Calculated properties

transition-state theory on r2SCAN+rVV10 run on pristine W(110), reaction Ru(tmm)(CO)3 → C7H5O3Ru* + H* (by C-H scission; Ru(tmm)(CO)3 = tricarbonyl(trimethylenemethane)ruthenium) at a full inhibitor layer of pyridine (bound by pyridine → C5H4N* + ½ H2; 4.7 per nm²), 1.48 nm² cell, gas at 10 Pa (remark: not checked against measurements; from a constrained structure, not a true saddle; the inhibitors move aside, over an unknown barrier; the top may be a constrained point on the way into the layer; with estimated vibrations) finished: Arrhenius activation energy of the reaction from the adsorbed state at 250 °C = 2.31 eV, log10 of the prefactor of the reaction from the adsorbed state in s⁻¹ at 250 °C = 10.4, lg(k/s⁻¹) for the reaction starting from the adsorbed state, 250 °C = -11.8, lg(k_rev/s⁻¹), T = 250 °C = 3.6, log10 of the reaction probability at 250 °C = -25.7
transition-state theory on optB88-vdW//r2SCAN+rVV10 run on bare TiN(100), reaction MoCl5 → MoCl4* + Cl* at a full inhibitor layer of pivalic acid (bound by tBuCOOH → C5H9O2* + ½ H2; 3.9 per nm²), less one molecule per cell,, 1.78 nm² cell, gas at 10 Pa (remark: not checked against measurements; each molecule is taken to wait as the bound ion; the adsorbed precursor is ionized, so this holds only at about one per cell; with estimated vibrations) finished: Arrhenius activation energy of the reaction from the adsorbed state at 400 °C = 0.59 eV, lg(k/s⁻¹) for the reaction starting from the adsorbed state, 400 °C = 6.4, log10 of the one-way (forward) rate per site in s⁻¹ at 400 °C, with no reverse reaction = 3.8
transition-state theory on optB88-vdW//r2SCAN+rVV10 run on amorphous SiO2 with 4.1 OH per nm², reaction O-[C6H12BO2]* + MoCl5 → O-MoCl4* + [C6H12BO2]Cl at a full inhibitor layer of pinacolborane (bound by HBpin + H* → BC6H12O2* + H2; 2.8 per nm²), 1.45 nm² cell, gas at 10 Pa (remark: not checked against measurements; one patch of a glass that a learned potential made; the reference layer relaxed to a lower form; the slab has a lower form; with estimated vibrations) finished: Arrhenius activation energy of the reaction from the adsorbed state at 400 °C = 2.05 eV, lg(k/s⁻¹) for the reaction starting from the adsorbed state, 400 °C = -3.2, lg(k_rev/s⁻¹), T = 400 °C = 7.8, log10 of the reaction probability at 400 °C = -14.4
transition-state theory on r2SCAN+rVV10 run on amorphous Al2O3 with 7.2 OH/nm², reaction [C6H4N3]* + Mo(CO)6 → [C6H4N3]Mo(CO)5* + CO at a full inhibitor layer of benzotriazole (bound by benzotriazole + OH* → C6H4N3* + H2O; 3.6 per nm²), less one molecule per cell,, 1.11 nm² cell, gas at 10 Pa (remark: not checked against measurements; an unconfirmed saddle; one patch of a glass that a learned potential made; the slab has a lower form; with estimated vibrations) finished: Arrhenius activation energy of the reaction from the adsorbed state at 250 °C = 1.39 eV, log10 of the prefactor of the reaction from the adsorbed state in s⁻¹ at 250 °C = 12.4, lg(k/s⁻¹) for the reaction starting from the adsorbed state, 250 °C = -1.1, lg(k_rev/s⁻¹), T = 250 °C = 4.7, log10 of the reaction probability at 250 °C = -11.6
transition-state theory on optB88-vdW//r2SCAN+rVV10 run on bare Pt(111), reaction Ru(tmm)(CO)3 → Ru(tmm)(CO)2* + CO* (Ru(tmm)(CO)3 = tricarbonyl(trimethylenemethane)ruthenium) at a full inhibitor layer of (dimethylamino)trimethylsilane (bound by SiMe3(NMe2) → SiC5H14N* + ½ H2; 1.8 per nm²), less one molecule per cell,, 1.67 nm² cell, gas at 10 Pa (remark: not checked against measurements; with estimated vibrations) finished: Arrhenius activation energy of the reaction from the adsorbed state at 250 °C = 0.34 eV, lg(k/s⁻¹) for the reaction starting from the adsorbed state, 250 °C = 9.8, lg(k_rev/s⁻¹), T = 250 °C = 9.0, log10 of the one-way (forward) rate per site in s⁻¹ at 250 °C, with no reverse reaction = 4.2
transition-state theory on HSE06-D3(BJ)//r2SCAN+rVV10 run on amorphous Si3N4 with 4.3 NH2 and 4.3 NH per nm², reaction N-H* + MoCl5 → N-MoCl4* + HCl at a full inhibitor layer of methanesulfonic acid (bound by MeSO3H + NH2* → CH3SO3* + NH3; 3.4 per nm²), less one molecule per cell,, 1.16 nm² cell, gas at 10 Pa (remark: not checked against measurements; its edge-sharing tetrahedra may be unusually reactive; one patch of a glass that a learned potential made; the slab has a lower form; with estimated vibrations) finished: Arrhenius activation energy of the reaction from the adsorbed state at 400 °C = 0.50 eV, lg(k/s⁻¹) for the reaction starting from the adsorbed state, 400 °C = 9.4, lg(k_rev/s⁻¹), T = 400 °C = 9.1, −kB d ln k_des/d(1/T) of the gaseous product at 400 °C = 1.15 eV, lg(k_des/s⁻¹) for gaseous product desorption, T = 400 °C = 7.4, log10 of the reaction probability at 400 °C = -2.3
transition-state theory on optB88-vdW//r2SCAN+rVV10 run on amorphous HfO2 with no terminating surface groups, reaction SiMe3(NMe2) → SiMe3* + NMe2* (SiMe3(NMe2) = (dimethylamino)trimethylsilane), 1.19 nm² cell, gas at 10 Pa (remark: r2SCAN+rVV10 missed its lab check on sticking probabilities; a lower path may exist; one patch of a glass that a learned potential made) finished: Arrhenius activation energy of the reaction from the adsorbed state at 250 °C = 0.86 eV, lg(k/s⁻¹) for the reaction starting from the adsorbed state, 250 °C = 2.9, lg(k_rev/s⁻¹), T = 250 °C = -5.3, log10 of the reaction probability at 250 °C = -0.6
transition-state theory on optB88-vdW//r2SCAN+rVV10 run on pristine Cu(111), reaction [C2H5S]* + Ru(EtCp)2 → EtCp* + [C2H5S]Ru(EtCp) (Ru(EtCp)2 = bis(ethylcyclopentadienyl)ruthenium) at a full inhibitor layer of ethanethiol (bound by EtSH → C2H5S* + ½ H2; 6.1 per nm²), 1.48 nm² cell, gas at 10 Pa (remark: not checked against measurements; a higher saddle may lie on the way; a surface atom is drawn up, over an unknown barrier; an inhibitor lifts off the surface, over an unknown barrier; from a constrained structure, not a true saddle; with estimated vibrations) finished: Arrhenius activation energy of the reaction from the adsorbed state at 250 °C = 3.39 eV, lg(k/s⁻¹) for the reaction starting from the adsorbed state, 250 °C = -18.8, log10 of the reaction probability at 250 °C = -36.1